DFT results

At the DFT (r2SCAN) level, B(C) in CsC₂O₂ (C2/m) (sublattice concentration 1/16) shows a M_tot per cell of 1 Bohr magnetons and a largest local spin magnetic moment μ_spin of 0.110 Bohr magnetons.